r2SCAN+rVV10 run on Sr3K2O4 (space group R-3m) finished: ΔE_f = -2.37 eV/atom
DFT (r2SCAN) run on Al3Ga5PdO14 (space group Cm) finished: ΔE_f = -2.26 eV/atom
r2SCAN+rVV10 run on Bi8Ni6Sc6Y3CaK3Se3 (space group P3m1) finished: decomposition energy ΔE_d (compound minus competing phases) = 55 meV atom⁻¹, density of states at the Fermi level = 0.16 per eV per atom
DD-r2SCANH with spin-orbit coupling run on Cd3Bi2OF10 (space group P1) finished: calculated bandgap energy = 6.73 eV
DFT (r2SCAN) run on TaMgBaN3 (space group Cmcm) finished: ΔE_f = -1.32 eV/atom
G0W0@r2SCAN run on RbLiO (space group Cmce) finished: calculated E_g (G0W0) = 4.85 eV
r2SCAN+rVV10 run on Ru4ZnAl2Sn (space group P4/mmm) finished: ΔE_f = -0.34 eV/atom
the study of doping limits (r2SCAN, against HSE06's band edges) run on MgAg2GeO4 (space group I-4) finished: n-type pinning energy below the CBM = -0.13 eV, p-type Fermi-level pinning energy above the valence-band maximum = 0.68 eV
DFT (r2SCAN) run on Ca2InGaO5 (space group Ima2) finished: calculated bandgap energy = 2.22 eV
DFT (r2SCAN) run on Hf2Sc2GeSe8 (space group C2/m) finished: B_0 = 41 GPa
DFT (r2SCAN) run on Pd2IrSbTe2 (space group Pnma) finished: B_0 = 118 GPa
DFT (r2SCAN) run on K2CeHgF8 (space group P4/n), (001) surface finished: γ_surf = 0.43 J m-2
DFT (r2SCAN) run on pre-perovskite TiPbO3, Al_{Ti} finished: acceptor emission bandwidth at RT = 0.60 eV, total Huang-Rhys (HR) factor of the defect centre = 26.5
r2SCANh run on Ti9Zn8Mg6O32 (space group R-3m) finished: magnetization M = 0.00 μ_B/atom
r2SCAN+rVV10 run on Al3SbTe3 (space group Pc), (010) facet finished: γ_surf = 0.42 J m-2
r2SCAN+rVV10 run on ZrCu2Rb2Te4 (space group C222), (021) facet finished: γ_surf = 0.46 J m-2
r2SCAN+rVV10 run on Bi4Sb3Te (space group Pm) finished: magnetization M = 0.00 μ_B/atom
DFT (r2SCAN) run on Pt2SrBaO6 (space group P21/c) finished: modulus of elasticity in shear = 39 GPa, elastic modulus (E) = 101 GPa
DFT (PBEsol) run on CuScSb (space group P63mc) finished: ΔE_f = -0.61 eV/atom
DFT (r2SCAN) run on In2PtCa (space group Cmcm), (010) facet finished: work function = 3.03 eV
DFT (r2SCAN) run on Zn3Pt (space group Pmmn) finished: modulus of elasticity in shear = 47 GPa, elastic modulus (E) = 127 GPa
DFT (r2SCAN) run on Au2Ag7 (space group P-31m), (0001) facet finished: work function = 4.54 eV
DFT (PBEsol) run on RhLaO3 (space group Pnma) finished: modulus of elasticity in shear = 60 GPa, elastic modulus (E) = 164 GPa
DFT (r2SCAN) run on MgHg8Zn3S12 (space group Fmm2) finished: shallow-donor binding energy in the hydrogenic effective-mass approximation = 4.2 meV, orbit radius of a donor electron in the hydrogenic model = 99.4 angstrom, static dielectric constant for point-charge screening = 17.2
DFT (r2SCAN) run on Al2Mg2NaPTe4 (space group P21) finished: theoretical density = 3.64 g cm⁻³, decomposition energy ΔE_d (compound minus competing phases) = 67 meV atom⁻¹, cohesion energy = 3.26 eV/atom
hybrid DFT (HSE06) run on NbBiK2O6 (space group R3) finished: calculated min. direct gap = 2.66 eV, calculated electronic band gap E_g with SOC included = 2.64 eV
r2SCAN+rVV10 run on CaCs3H5 (space group Immm), (001) facet finished: γ_surf = 0.33 J m-2
DFT (r2SCAN) run on MoO3 (space group P212121), (110) facet, on: anion finished: ΔE_H* (anion site) = -0.57 eV
DFT (r2SCAN) run on BeTi3Ge4Sb2 (space group P4/nmm) finished: ΔE_f = -0.31 eV/atom
DFT (r2SCAN) run on Ba3Al12S20 (space group Pm), (100) surface (remark: perhaps lowered by a distortion) finished: γ_surf = 0.55 J m-2
r2SCANh run on CuZn7Al7GeP8S8 (space group Cm) finished: magnetization M = 0.00 μ_B/atom
hybrid DFT (HSE06) run on Ba2ScInTeSe4 (space group Cmc21) finished: calculated bandgap energy = 1.40 eV